Computed values

Q: What does r2SCAN+rVV10 give for the removal of one surface atom as SiI2(g) on bare 2×2-reconstructed Si(111) containing adatoms and rest atoms, following iodine adsorption to 7.8 × 10¹⁴ cm⁻² (periodic surface cell, 1.53 nm² in area) (remark: not checked against measurements; a rebuilt layer, which a real surface needn't reach; an upper bound)?
A: The removal energy (at the easiest site found, with any ligands taken from the surface) is 2.34 eV.

Task: estimate the rev-vdW-DF2//r2SCAN+rVV10 result for the removal of one surface atom as CO2(g) on initially clean, unterminated 4H-SiC(11-20) after adsorbing 22.4 nm⁻² of O (periodic surface cell, 1.07 nm² in area) (remark: not checked against measurements; a lower structure may exist; a rebuilt layer, which a real surface needn't reach; an upper bound).
Answer: removal energy (at the easiest site found, with any ligands taken from the surface) 1.41 eV